DFT-LDA run on InGaSTe (space group Pmn21), (100) surface, 4.1 Å film finished: EA = 4.75 eV
GGA-PBE run on ilmenite SnCdO₃(0001) surface (space group R-3), 10.0 Å thick film finished: EA = 4.65 eV
PBE+D3(BJ) run on chloromagnesite (MgCl₂), two-dimensional (2D) nanosheet, 2-layer slab finished: EA = 2.25 eV
WC run on SnMg₂SiN₄(100) surface (space group I-4), 4.7 Å thick film finished: EA = 3.58 eV
GGA-PBE run on In₃PSb₂(100) surface (space group I-4m2), 4.5 Å thick film finished: EA = 4.01 eV
GGA-PBE run on InGa₂As₂Bi(11-20) surface (space group P3m1), 4.3 Å thick film finished: EA = 3.74 eV
GGA-PBEsol run on ordered In₀.₄Ga₀.₆P(11-20) surface (space group R3m), 4.0 Å thick film finished: EA = 3.78 eV
DFT-LDA run on 2H-WTe₂ (space group P6₃/mmc), two-dimensional (2D) nanosheet, 2-layer slab finished: EA = 3.72 eV